Computed values

Within DFT-r2SCAN, Mn₂CrSbO₆ (P2₁/c) is found to have a r2SCAN BTE mean free path Λ_50 at 50% thermal conductivity accumulation at 300 K of 41.4 nm and a 4-phonon to total scattering rate ratio for heat-carrying modes (phonon BTE, r2SCAN, 300 K) of 22.3 %. Within DFT-r2SCAN, LuPt2Si2 (I4/mmm) is found to have an E_p,mid/E_p,max of the three principal plasma energies of 0.82, a planar-surface α_s of 41 %, a T_vis (daylight, 200 nm thick film) of 0.00 %, a quasi-static Q_LSPR (−ε_1/ε_2) at 555 nm of 0.06, an optical reflectivity at a wavelength of 555 nm of 50 % and a variation of reflectance R with polarisation at 555 nm of 11 points.